Within PET-OMat-S (machine-learned potential), MoCrSb4 (space group Cm) is found to have an atomic volume of 20.9 Å3/atom.

Within MACE-MPA-0 (machine-learned potential), rhombohedral Sr8RuRhO12 (space group R-3) is found to have a C44 of 44.78 GPa, a polycrystalline Poisson's ratio ν (Hill average) of 0.292, a longitudinal wave velocity of the polycrystalline aggregate of 5.293 km s⁻¹, a speed of sound (shear waves, polycrystal) of 2.869 km s⁻¹ and a Debye temperature from elastic constants of 384.7 K.